Calculated properties

A (0001) film of Ni2Sn3 (about 12 Å thick, with In for the outermost Sn) was studied in MGGAC, where its work function φ equals 4.1 eV. Within r²SCAN, a film with its surfaces parallel to the (101) planes of Sc5Pd4Al (film thickness ~10 Å, {510}-oriented with respect to the parent cubic axes) is found to have a work function φ of 3.7 eV. Within MS-PBEl, the (11-20) surface of SrAu2Cu (R-3m) (11.1 Å film) is found to have a work function φ of 3.5 eV. Within GGA-PBEsol, a film with its surfaces parallel to the (100) planes of ScAuAg (thickness of about 9 Å, with substitution of the outermost Ag by Pd) is found to have a work function φ of 3.9 eV. The (001) surface of TaNb5Mo6 (Immm) (13.5 Å film) was studied in r²SCAN, where its work function φ equals 4.5 eV. A (110)-oriented surface of Sr2CaMg3 (P4/mmm, no. 123) (t_film = 8.6 Å) was studied in r2SCAN+rVV10, where its work function φ equals 3.0 eV. A (100)-oriented surface of Nb8In (I4/mmm, no. 139) (t_film = 4.9 Å) was studied in GGA-PBEsol, where its work function φ equals 3.7 eV. The (001) surface of CrAl2 (I41/amd) (5.8 Å film) was studied in GGA-PBEsol, where its work function φ equals 4.6 eV. Experiment gives Ti (P63/mmc) a work function of 4.1 eV (polycrystal, preferred literature value). A (10-11)-oriented surface of alpha-titanium (P63/mmc, no. 194) (t_film = 11.0 Å) was studied in LDA, where its work function φ equals 4.2 eV. The (101) surface of Nb4VGa3 (I4/mcm) (4.4 Å film) was studied in BEEF-vdW, where its work function φ equals 4.1 eV. A (001)-oriented surface of IrSb2 (P21/c, no. 14) (t_film = 6.1 Å) was studied in r²SCAN (remark: doubtful), where its work function φ equals 4.3 eV. A (110)-oriented surface of Co4PtNi4 (I4/mmm, no. 139) (t_film = 21.2 Å) was studied in r²SCAN (remark: doubtful: the run may have ended in a false, metastable or unconverged electronic or spin state), where its work function φ equals 4.8 eV.